4H-SiC (P63mc) with S on 2.78% of the C sites (1.3×10²¹ cm⁻³), periodic array of neutral dopants, site beside 4 Si (hexagonal), at the undoped r2SCAN lattice, site symmetry m, no spin-orbit coupling by HSE06 on r2SCAN geometries (remark: not checked against measurements) -> calculated band gap of the undoped host 3.137 eV
4H-SiC (P63mc) with Mg on 6.25% of the C sites (3.0×10²¹ cm⁻³), periodic array of neutral dopants, site beside 4 Si (quasi-cubic), at the undoped r2SCAN lattice, site symmetry 1, no spin-orbit coupling by HSE06 on r2SCAN geometries (remark: not checked against measurements) -> calculated band gap of the undoped host 3.137 eV
substitutionally Zr-doped MgZnO2 (Pmc21, 6.25% of Zn sites, 1.3×10²¹ cm⁻³), periodically doped ordered alloy, neutral impurities, r2SCAN cell parameters from before doping, excluding SOC by HSE06 on r2SCAN geometries (remark: not checked against measurements) -> calculated band gap of the undoped host 3.844 eV, calculated gap between the doped cell's filled and empty bands (at the sampled k-points) 1.178 eV
heavily O-doped InN (P6₃mc) at a doping level of 4.5×10²⁰ cm⁻³ (1.39% of N replaced), neutral dopants in a periodic supercell, undoped r2SCAN lattice parameters, without SOC by TASK on r2SCAN geometries (remark: not checked against measurements) -> calculated band gap of the undoped host 0.585 eV
crystalline SiGe (F-43m) containing 6.25 Mn_Ge impurities per hundred Ge sites (1.5×10²¹ cm⁻³), periodically doped ordered alloy, neutral impurities, r2SCAN cell parameters from before doping, excluding SOC by TASK on r2SCAN geometries (remark: not checked against measurements) -> calculated band gap of the undoped host 1.106 eV
substitutionally Zr-doped MgZnO2 (Pmc21, 12.5% of Zn sites, 2.6×10²¹ cm⁻³), periodically doped ordered alloy, neutral impurities, r2SCAN cell parameters from before doping, excluding SOC by HSE06 on r2SCAN geometries (remark: not checked against measurements) -> calculated band gap of the undoped host 3.845 eV
heavily In-doped GaN (P6₃mc) at a doping level of 6.1×10²⁰ cm⁻³ (1.39% of Ga replaced), neutral dopants in a periodic supercell, undoped r2SCAN lattice parameters, without SOC by LAK on r2SCAN geometries (remark: not checked against measurements) -> calculated band gap of the undoped host 2.699 eV, calculated gap between the doped cell's filled and empty bands (at the sampled k-points) 2.674 eV
4H-SiC (P63mc) with Pb on 2.78% of the C sites (1.3×10²¹ cm⁻³), periodic array of neutral dopants, site beside 4 Si (hexagonal), at the undoped r2SCAN lattice, site symmetry 3m, no spin-orbit coupling by HSE06 on r2SCAN geometries (remark: not checked against measurements) -> calculated band gap of the undoped host 3.137 eV
Cl-doped rutile GeO2 (P42/mnm) with 2.08% of the O sites substituted (1.5×10²¹ cm⁻³), neutral dopants in a periodic supercell, undoped r2SCAN lattice parameters, without SOC by TASK on r2SCAN geometries (remark: not checked against measurements) -> calculated band gap of the undoped host 3.386 eV
crystalline GaSb (F-43m) containing 6.25 Si_Ga impurities per hundred Ga sites (1.1×10²¹ cm⁻³), periodic doping, neutral charge state, lattice vectors held at pristine r2SCAN+rVV10 values, SOC off by DFT-r2SCAN (remark: not checked against measurements) -> calculated band gap of the undoped host 0.505 eV
MgZnO2 (Pmc21) with In on 6.25% of the Zn sites (1.3×10²¹ cm⁻³), ordered alloy, periodic array of neutral dopants, at the undoped r2SCAN lattice, no spin-orbit coupling by LAK on r2SCAN geometries (remark: not checked against measurements) -> calculated band gap of the undoped host 2.852 eV
Si3Ge in the P-4m2 structure with 4.17% Tl occupancy of the Si sublattice (1.5×10²¹ cm⁻³), ordered alloy host, neutral periodic dopants, site surrounded by 2 Si and 2 Ge, undoped r2SCAN lattice kept, Wyckoff site symmetry mm2, no SOC by HSE06 on r2SCAN geometries (remark: not checked against measurements) -> calculated band gap of the undoped host 0.905 eV
iodine-doped R3m InGaZnO4 with a dopant concentration of 1.4×10²¹ cm⁻³ (2.78% of the oxygen sites), Ga–Zn layer-segregated crystal, periodically repeated neutral dopant, site next to 1 Ga and 3 Zn, fixed undoped r2SCAN cell, no spin–orbit coupling by LAK on r2SCAN geometries (remark: not checked against measurements) -> calculated band gap of the undoped host 1.981 eV
crystalline GaP (F-43m) containing 6.25 Ge_Ga impurities per hundred Ga sites (1.5×10²¹ cm⁻³), neutral dopants in a periodic supercell, undoped r2SCAN lattice parameters, without SOC by TASK on r2SCAN geometries (remark: not checked against measurements) -> calculated band gap of the undoped host 2.369 eV
substitutionally Ge-doped MgZnO2 (Pmc21, 6.25% of Mg sites, 1.3×10²¹ cm⁻³), periodically doped ordered alloy, neutral impurities, r2SCAN cell parameters from before doping, excluding SOC by LAK on r2SCAN geometries (remark: not checked against measurements) -> calculated band gap of the undoped host 2.852 eV, calculated gap between the doped cell's filled and empty bands (at the sampled k-points) 1.745 eV
substitutionally Ce-doped Zn2SnO4 (P4122) (25% of Sn sites, 3.1×10²¹ cm⁻³), neutral dopants in a periodic supercell, undoped r2SCAN lattice parameters, without SOC by LAK on r2SCAN geometries (remark: not checked against measurements) -> calculated band gap of the undoped host 2.266 eV
hexagonal ZnO (P63mc) with Hf substituting for 6.25% of the Zn atoms (2.6×10²¹ cm⁻³), neutral impurities periodically arranged on sites of 3m symmetry, undoped crystal's r2SCAN cell dimensions, no spin-orbit interaction by HSE06 on r2SCAN geometries (remark: not checked against measurements) -> calculated band gap of the undoped host 2.514 eV
MgZnO2 (Pmc21) with Nb on 6.25% of the Zn sites (1.3×10²¹ cm⁻³), ordered alloy, periodic array of neutral dopants, at the undoped r2SCAN lattice, no spin-orbit coupling by TASK on r2SCAN geometries (remark: not checked against measurements) -> calculated band gap of the undoped host 3.779 eV
rhenium-doped R3m InGaZnO4 with a dopant concentration of 1.4×10²¹ cm⁻³ (11.1% of the gallium sites), Ga/Zn layer-ordered crystal, periodic neutral dopants on Cs sites, pristine r2SCAN cell, no SOC by HSE06 on r2SCAN geometries (remark: not checked against measurements) -> calculated band gap of the undoped host 2.995 eV
InGaZnO4 (R3m) with Re on 11.1% of the In sites (1.4×10²¹ cm⁻³), crystal with Ga and Zn in separate layers, periodic array of neutral dopants, at the undoped r2SCAN lattice, no spin-orbit coupling by HSE06 on r2SCAN geometries (remark: not checked against measurements) -> calculated band gap of the undoped host 2.995 eV
Zn2SnO4 (P4122) with substitutional F_O on 1.56% of O sites, 7.7×10²⁰ /cm³, periodic array of neutral dopants, site beside 3 Zn and 1 Sn, at the undoped r2SCAN lattice, site symmetry 1, no SOC by TASK on r2SCAN geometries (remark: not checked against measurements) -> calculated band gap of the undoped host 2.894 eV
β-Ga2O3 (C2/m) with Ta on 8.33% of the Ga sites (3.2×10²¹ cm⁻³), periodic array of neutral dopants, site beside 6 O, at the undoped r2SCAN lattice, site symmetry m, no spin-orbit coupling by DFT-r2SCAN (remark: not checked against measurements) -> calculated band gap of the undoped host 2.965 eV
H-doped rutile GeO2 (P42/mnm) with 2.08% of the O sites substituted (1.5×10²¹ cm⁻³), neutral dopants in a periodic supercell, undoped r2SCAN lattice parameters, without SOC by HSE06 on r2SCAN geometries (remark: not checked against measurements) -> calculated band gap of the undoped host 3.720 eV
F-43m ZnTe host with arsenic incorporated at 3.12% of the tellurium lattice positions (5.6×10²⁰ cm⁻³), periodic doping, neutral charge state, lattice vectors held at pristine r2SCAN+rVV10 values, SOC off by DFT-r2SCAN (remark: not checked against measurements) -> calculated band gap of the undoped host 1.862 eV